DFT results

- B2 CoFe in #221, point defect Mo_Fe, substituted fraction x = 1/16: GGA-PBEsol electronic DOS in a window of about ±0.4 eV centered on the Fermi energy 0.952 states/eV per atom, spin polarization around the Fermi energy -53.92 %, total spin moment per cell 68.69 Bohr magnetons, maximum site-projected spin moment 2.773 Bohr magnetons
- monoclinic Au₄In₅Sn₃ in #8, point defect Al_In (site 3 of 5), substituted fraction x = 1/15: r2SCAN+SOC electronic DOS in a window of about ±0.4 eV centered on the Fermi energy 0.320 states/eV per atom
- rhombohedral Zr₃TaN₄ in #166: r²SCAN electronic DOS in a window of about ±0.4 eV centered on the Fermi energy 0.341 states/eV per atom
- tetragonal La₂NiCdSb₄ in #115, point defect Ni_Cd (q = 0), 32-atom supercell: GGA-PBEsol electronic DOS in a window of about ±0.4 eV centered on the Fermi energy 0.559 states/eV per atom